Calculated properties

DFT (PBEsol) predicts that the HfZr3N4(100) surface (space group Imm2, #44) (film thickness 6.3 Å) has a work function Φ of 3.78 eV.
HSE03 predicts that Mg4ZnCd2O7 (space group Cm) (remark: doubtful: it includes the strain energy of another functional's geometry) has a ΔE_mix vs. C2/m Mg4Zn3O7 and C2/m Mg4Cd3O7 of 18.48 meV/atom.